{"compound": "interface model of monoclinic HfO2(001) on a-SiO2", "system": "Hf atom (bonded to 6 O at 1.90 to 2.24 Å and 1 H at 1.94 Å; bonded to the added H; 1.6 Å into the monoclinic HfO2 from the interface) at interstitial H (charge -1; 0.4 Å into the monoclinic HfO2 from the interface) in a stack", "method": "PBEsol ΔSCF on HSE06 geometries", "remark": "atoms' shifts narrowly missed their lab check; one small model of the interface; the frozen core made Hf's shifts 21% too large in test molecules", "XPS binding-energy shift of Hf 4f from the same atom's defect-free value [eV]": -0.73, "initial-state contribution to the Hf 4f core-level shift relative to the same atom without the defect [eV]": -0.60, "contribution of final-state screening to the hafnium 4f XPS shift compared with the same atom without the defect [eV]": -0.13}